- In4GeTe3S in Pa-3: r²SCAN+rVV10 K_0 34 GPa